When O vacancy in Ba3ZnPtO6 [R-3c] is calculated with r2SCAN with HSE06 band edges (remark: further charges may be stable), the number of unpaired electrons in the +2 charge state is 0.00, the number of unpaired electrons in the +1 charge state is 1 and the number of unpaired electrons in the 0 charge state is 0.00.